CSiGe2 (Pmm2); HISS; density of states within about 0.2 eV of the Fermi energy 0.179 states/eV per atom; ⟨v_F⟩ 11.11 10⁵ m/s
VNb2 (I4/mmm); optB88-vdW; density of states within about 0.2 eV of the Fermi energy 1.619 states/eV per atom; ⟨v_F⟩ 3.831 10⁵ m/s
W5Ru3 (P4/mmm); TASK; density of states within about 0.2 eV of the Fermi energy 1.172 states/eV per atom
Nb3Se2 (I4/mmm); DFT-LDA; density of states within about 0.2 eV of the Fermi energy 0.462 states/eV per atom
Mg2ZrIn (P4/mmm); r2SCAN meta-GGA; density of states within about 0.2 eV of the Fermi energy 0.517 states/eV per atom
alpha-Sn, at 1 GPa; MS-B86bl; density of states within about 0.2 eV of the Fermi energy 0.057 states/eV per atom
NbWS4 (C2/m); rVV10; density of states within about 0.2 eV of the Fermi energy 0.539 states/eV per atom; arithmetic mean of the Voigt and Reuss shear moduli 31.24 GPa; isotropic Young's modulus in the Voigt–Reuss–Hill (VRH) scheme 77.72 GPa; Voigt-Reuss-Hill Poisson ratio ν_VRH 0.244
Zn4Pt2GaSi (P-6m2); HSE06 hybrid DFT; density of states within about 0.2 eV of the Fermi energy 0.134 states/eV per atom